Simulation summary

Formula  Space group  Functional  Remark  Energy relative to the P-6m2 order with 12% unlike pairs [meV/atom]
TiMoN$_{2}$  P3m1, trigonal  r2SCAN  doubtful: it includes the strain energy of another functional's geometry  -1.446
MoWN2  P-3m1  PET-OMAD-S (machine-learned potential)  -  0.019